Calculated properties

WMo3Te8 (Pm) / PBE+D3(BJ) / mean distance from Te to its 3 nearest neighbours 2.751 Å
WSnTe3Se (C2/m) / r2SCAN / mean distance from Te to its 3 nearest neighbours 2.890 Å / mean distance from Se to its 3 nearest neighbours 2.642 Å
LiZnPTe3Se (P1) / PBEsol (remark: doubtful: the cells may differ in a second way, such as a distortion that only some of them made, so their differences needn't come from the stated change) / mean distance from Te to its 3 nearest neighbours 2.653 Å
Bi3SbS2Te2Se2 (Cm) / r2SCAN+D3(BJ) / mean distance from Te to its 3 nearest neighbours 3.015 Å / mean distance from Se to its 3 nearest neighbours 2.931 Å
Bi4Te3SSe2 (Pm) / PBE+D3(BJ) / mean distance from Te to its 3 nearest neighbours 3.148 Å / mean distance from S to its 3 nearest neighbours 2.773 Å
Cs2Y2Cd2Te5Se (Amm2) / PBE / mean distance from Te to its 3 nearest neighbours 3.013 Å
Sn4S5Te3 (Cm) / PBEsol / mean distance from Te to its 3 nearest neighbours 2.942 Å
SnGeSb4Te4S4 (Cm) / rev-vdW-DF2 / mean distance from Te to its 3 nearest neighbours 2.995 Å / mean distance from S to its 3 nearest neighbours 2.729 Å
Bi2TeSSe (Pm) / PBE+D3(BJ) / mean distance from Te to its 3 nearest neighbours 3.088 Å / mean distance from S to its 3 nearest neighbours 2.883 Å
Mo4S3Te5 (Pm) / rev-vdW-DF2 / mean distance from Te to its 3 nearest neighbours 2.726 Å
Bi2Sb2Se3Te3 (Cm) / PBE+D3(BJ) / mean distance from Te to its 3 nearest neighbours 3.056 Å